Compound  Space group  Functional  Elastic constant (C44) [GPa]  Elastic constant (C55) [GPa]  Elastic constant (C66) [GPa]
BaCaCdSb2  Cmc21  r2SCAN+rVV10 and r2SCAN  17.6  24.9  38.4